{"compound": "TmPtSb", "space_group": "F-43m", "system": "Se on Sb's site, in the growth that favours it most", "method": "r²SCAN with HSE06 band edges", "E_form (EF at midgap) [eV]": 1.88}
{"compound": "Cd1 Cu2 Se3 Sn1 Te1", "space_group": "No. 8", "system": "point defect V_Te, in the growth that favours it most", "method": "r²SCAN+rVV10 with HSE06 band edges", "remark": "further charges may be stable", "E_form (EF at midgap) [eV]": 1.37}